First-principles data

L21 ZrPd2In; HSE12; DOS within ~0.2 eV of E_F 0.505 states/eV per atom; average band velocity magnitude at E_F 5.122 10⁵ m/s
Ti4CuC2Sb in P-6m2; vdW-DF2; theoretical E_g 0.00 eV
Hf3C2N in I4/mmm; DFT (LDA); DOS within ~0.2 eV of E_F 0.195 states/eV per atom
Na2LiAlH6 in Fm-3m; AFQMC; atomization energy per atom 2.468 eV atom⁻¹